DFT results

[LAK with a full core hole on r2SCAN geometries] amorphous In-Ga mixed oxide with a molar In-to-Ga ratio of 3:1, O atom (neighbours Ga at 1.90 Å (which has 3 O), Ga at 2.14 Å (4 O), In at 2.19 Å (6 O), In at 2.37 Å (6 O); 2.61 Å from the defect) at an O vacancy (charge 0; the missing O was bonded to 1 In and 2 Ga; nearest metals Ga at 1.6 Å, Ga at 1.9 Å, In at 2.0 Å, Ga at 3.2 Å and In at 3.2 Å), spectral broadening 1 eV, measured ZnO peak used as the energy calibration standard (remark: not checked against measurements; a learned potential made the glass): O K-edge absorption cross section at the 1st of 2 peaks = 0.86 Mb, O K-edge XANES peak height (absolute cross section, 2nd of 2 peaks) = 0.81 Mb
[r2SCAN with half a core hole] amorphous In-Ga-Zn-O (In:Ga:Zn = 3:1:1), O atom (neighbours Ga at 1.87 Å (which has 5 O), In at 2.13 Å (5 O), In at 2.16 Å (6 O), In at 2.51 Å (6 O)), melt-quench model no. 2, without defects, 1 eV smearing, energy calibration from the experimental ZnO peak position (remark: not checked against measurements; a learned potential made the glass): O K-edge absorption cross section at the 1st of 4 peaks = 1.08 Mb, O K-edge XANES peak height (absolute cross section, 2nd of 4 peaks) = 0.99 Mb, O K-edge XANES peak cross-section (peak 3 of 4) = 0.95 Mb, O K-edge XAS intensity at the top of peak 4 of 4 (as a cross section) = 0.42 Mb
[r2SCAN with half a core hole] amorphous In-Ga-Zn-O (In:Ga:Zn = 1:2:1), O atom (neighbours Zn at 1.92 Å (which has 4 O), Ga at 1.95 Å (5 O), In at 2.19 Å (5 O), In at 2.22 Å (6 O)), melt-quench model no. 3, without defects, 1 eV smearing, energy calibration from the experimental ZnO peak position (remark: not checked against measurements; a learned potential made the glass): O K-edge absorption cross section at the 1st of 3 peaks = 1.04 Mb, O K-edge XANES peak height (absolute cross section, 2nd of 3 peaks) = 0.57 Mb, O K-edge XANES peak cross-section (peak 3 of 3) = 1.13 Mb
[r2SCAN with half a core hole] Ga2O3 (amorphous), O atom (neighbours Ga at 1.82 Å (which has 4 O), Ga at 1.89 Å (4 O), Ga at 2.11 Å (5 O); 2.31 Å from the defect) at an O vacancy (charge +2; the missing O was bonded to 4 Ga; nearest metals Ga at 2.1 Å, Ga at 2.2 Å, Ga at 2.3 Å, Ga at 2.4 Å and Ga at 3.3 Å), spectral broadening 1 eV, measured ZnO peak used as the energy calibration standard (remark: not checked against measurements; a learned potential made the glass): O K-edge absorption cross section at the 1st of 2 peaks = 1.19 Mb, O K-edge XANES peak height (absolute cross section, 2nd of 2 peaks) = 1.09 Mb
[r2SCAN with half a core hole] low-density amorphous InGaZnO4 (5.24 g/cm³), O atom (neighbours Ga at 1.84 Å (which has 4 O), In at 2.11 Å (5 O), In at 2.12 Å (4 O); 2.98 Å from the defect) at an O vacancy (charge +2; the missing O was bonded to 2 In and 2 Zn; nearest metals Zn at 2.3 Å, In at 2.5 Å, Zn at 3.1 Å, Ga at 3.3 Å and In at 3.3 Å), spectral broadening 1 eV, measured ZnO peak used as the energy calibration standard (remark: not checked against measurements; a learned potential made the glass): O K-edge absorption cross section at the 1st of 3 peaks = 0.77 Mb, O K-edge XANES peak height (absolute cross section, 2nd of 3 peaks) = 1.19 Mb, O K-edge XANES peak cross-section (peak 3 of 3) = 0.39 Mb
[r2SCAN with half a core hole] amorphous In-Ga-Zn-O (In:Ga:Zn = 5:1:3), O atom (of a hydroxyl; neighbours In at 2.21 Å (which has 6 O), In at 2.25 Å (5 O), In at 2.37 Å (6 O); H at 1.000 Å; 1.0 Å from the defect) at interstitial H (charge +1; as a hydroxyl; nearest metals Zn at 2.3 Å, In at 2.6 Å, In at 2.7 Å, In at 2.8 Å and In at 2.9 Å), spectral broadening 1 eV, measured ZnO peak used as the energy calibration standard (remark: not checked against measurements; a learned potential made the glass): O K-edge absorption cross section at the 1st of 3 peaks = 0.76 Mb, O K-edge XANES peak height (absolute cross section, 2nd of 3 peaks) = 0.67 Mb, O K-edge XANES peak cross-section (peak 3 of 3) = 1.25 Mb
[r2SCAN with a full core hole] amorphous In-Ga-Zn-O (In:Ga:Zn = 4:2:3), O atom (neighbours Ga at 1.82 Å (which has 4 O), Zn at 2.01 Å (5 O), In at 2.03 Å (5 O)), melt-quench model no. 4, without defects, 1 eV smearing, energy calibration from the experimental ZnO peak position (remark: not checked against measurements; a learned potential made the glass): O K-edge absorption cross section at the 1st of 2 peaks = 1.09 Mb, O K-edge XANES peak height (absolute cross section, 2nd of 2 peaks) = 0.50 Mb
[r2SCAN with half a core hole] amorphous In-Ga mixed oxide with a molar In-to-Ga ratio of 1:1, O atom (neighbours Ga at 1.86 Å (which has 4 O), In at 2.12 Å (5 O), In at 2.24 Å (6 O), In at 2.59 Å (6 O)), melt-quench model no. 2, without defects, 1 eV smearing, energy calibration from the experimental ZnO peak position (remark: not checked against measurements; a learned potential made the glass): O K-edge absorption cross section at the 1st of 3 peaks = 1.01 Mb, O K-edge XANES peak height (absolute cross section, 2nd of 3 peaks) = 1.03 Mb, O K-edge XANES peak cross-section (peak 3 of 3) = 0.42 Mb
[LAK with a full core hole on r2SCAN geometries] amorphous In-Ga-Zn-O (In:Ga:Zn = 1:3:6), O atom (neighbours Zn at 1.91 Å (which has 3 O), Ga at 1.93 Å (4 O), Zn at 1.99 Å (4 O), Zn at 2.17 Å (4 O); 2.67 Å from the defect) at an O vacancy (charge 0; the missing O was bonded to 1 Ga and 3 Zn; nearest metals Zn at 1.5 Å, Ga at 1.5 Å, Zn at 2.0 Å, Zn at 2.3 Å and Zn at 3.4 Å), spectral broadening 1 eV, measured ZnO peak used as the energy calibration standard (remark: not checked against measurements; a learned potential made the glass): O K-edge absorption cross section at the 1st of 3 peaks = 0.93 Mb, O K-edge XANES peak height (absolute cross section, 2nd of 3 peaks) = 0.82 Mb, O K-edge XANES peak cross-section (peak 3 of 3) = 0.62 Mb
[r2SCAN with a full core hole] amorphous In-Ga-Zn oxide (In:Ga:Zn = 1:1:4), O atom (neighbours Ga at 1.85 Å (which has 4 O), Zn at 1.99 Å (4 O), Zn at 2.06 Å (4 O), Zn at 2.40 Å (4 O); 2.82 Å from the defect) at an O vacancy (charge 0; the missing O was bonded to 2 Ga and 1 Zn; nearest metals Ga at 1.4 Å, Ga at 1.6 Å, Zn at 1.7 Å, Ga at 3.1 Å and Ga at 3.5 Å), 1 eV broadening, energy scale calibrated to ZnO's measured peak (remark: not checked against measurements; a learned potential made the glass): O K-edge absorption cross section at the 1st of 4 peaks = 1.10 Mb, O K-edge XANES peak height (absolute cross section, 2nd of 4 peaks) = 0.96 Mb, O K-edge XANES peak cross-section (peak 3 of 4) = 0.48 Mb, O K-edge XAS intensity at the top of peak 4 of 4 (as a cross section) = 0.45 Mb
[r2SCAN with a full core hole] amorphous In-Zn mixed oxide with a molar In-to-Zn ratio of 1:1, O atom (neighbours In at 2.02 Å (which has 4 O), In at 2.04 Å (5 O), In at 2.27 Å (6 O)), melt-quench model no. 2, without defects, 1 eV smearing, energy calibration from the experimental ZnO peak position (remark: not checked against measurements; a learned potential made the glass): O K-edge absorption cross section at the 1st of 4 peaks = 0.81 Mb, O K-edge XANES peak height (absolute cross section, 2nd of 4 peaks) = 0.63 Mb, O K-edge XANES peak cross-section (peak 3 of 4) = 0.72 Mb, O K-edge XAS intensity at the top of peak 4 of 4 (as a cross section) = 0.39 Mb
[LAK with a full core hole on r2SCAN geometries] amorphous In-Ga-Zn-O (In:Ga:Zn = 2:2:1), O atom (neighbours Ga at 1.88 Å (which has 4 O), In at 2.08 Å (4 O), In at 2.15 Å (6 O), In at 2.40 Å (6 O)), melt-quench model no. 3, without defects, 1 eV smearing, energy calibration from the experimental ZnO peak position (remark: not checked against measurements; a learned potential made the glass): O K-edge absorption cross section at the 1st of 3 peaks = 0.88 Mb, O K-edge XANES peak height (absolute cross section, 2nd of 3 peaks) = 1.13 Mb, O K-edge XANES peak cross-section (peak 3 of 3) = 0.53 Mb